ωB97X-D3(BJ) predicts that gaseous Sn(hmds)2⁺ (doublet, cation of: bis(bis(trimethylsilyl)amido)tin) has a Sn-N distance (center to ligand) of 1.985 Å and a N-Sn-N angle of 120 degrees.